Simulation summary

Task: estimate the HSE06 result for a C–Bi defect pair (C_Ge–Bi_Ge) in diamond-cubic Ge (at the measured lattice, charge 0, spin 1/2, about C3v symmetry, nucleus: Ge with 4 Ge at 2.45 Å, 8.37 Å from the atom with the most spin, mean of 3 alike).
Answer: integrated spin magnetization in the atom's Voronoi volume 0.015 electrons, integrated s spin density inside the atomic PAW sphere 0.003 electrons and p-projected spin magnetization within the atom's PAW sphere 0.005 electrons